DFT results

formula  space group  theory  mass per unit volume [g/cc]  energy relative to the most stable decomposition products [meV per atom]  energy of cohesion [eV/atom]
Sr3PbHf4Ge4O20  P2  r2SCAN  6.63  2  6.19